## MoTa (P4mm)
HSE06 results
remark: doubtful: it includes the strain energy of another functional's geometry
E_form: -0.18 eV/atom

## In2AlGa5Te4S4 (Cm)
PET-OMAD-S+D3(BJ) (machine-learned potential) results
E_form: -0.41 eV/atom

## Au4Si (C2221)
HSE06 results
remark: doubtful: it includes the strain energy of another functional's geometry
E_form: -0.01 eV/atom

## CRhV2 (P6_3/mmc)
PET-OMat-S (machine-learned potential) results
E_form: -0.52 eV/atom

## AgBr2Cl2Cs2Li (Pmm2)
r2SCAN results
E_form: -1.73 eV/atom

## B2Hf2In (Cmmm)
r2SCAN results
E_form: -0.67 eV/atom

## Sc4N2Se3 (C2/m)
LDA results
remark: doubtful: it includes the strain energy of another functional's geometry
E_form: -1.89 eV/atom

## Ge2Pb3Se8Sr (C2)
PBEsol results
E_form: -0.63 eV/atom

## AgF12Nb2 (P-1)
PET-MAD-S 1.6 (machine-learned potential) results
remark: doubtful: it includes the strain energy of another functional's geometry
E_form: -2.93 eV/atom

## C4Nb3W (R-3m)
PBEsol results
E_form: -0.44 eV/atom

## GdP (Fm-3m)
PET-OMat-S (machine-learned potential) results
E_form: -1.62 eV/atom

## FeNb2O6 (C2/m)
PBEsol results
E_form: -2.27 eV/atom